Computed values

fluorinated monoclinic HfO₂(-111) with a surface F density of 18.3 × 10¹⁴ cm⁻², surface Hf atom (bonded to 5 F and 2 O, and to O of the adsorbate; 1.2 Å below the adsorbate-free surface's top heavy atom) beside adsorbed atomic O, surface coverage 0.76 nm⁻² | PBEsol ΔSCF on r2SCAN+rVV10 geometries (remark: its lab check passed, but had no case like this; the surface is metastable, as it has a lower form; its calibration, in a metal, may not carry over; a bond of the surface opens; less sure for a transition metal in a compound) | Hf 4f7/2 core ionization energy (relative to the vacuum level of the surface with no adsorbate, calibrated using one experimental peak): 24.76 eV